{"formula": "quartz (SiO₂)", "sg": "No. 154", "case": "palladium at the silicon position (PdSi), total magnetic moment 0 μB for q = -2 and 1 μB for q = -3", "xc": "DFT (r2SCAN)", "remark": "a lower electronic state was found; an unsure charge correction; one vibration describes it poorly; one charge would lose its carrier to a band; a lower state was found; from an extrapolated curve; such values missed their lab check", "electron–phonon coupling strength (Huang–Rhys factor) in charge state -3, from the geometry of charge state -2": 59}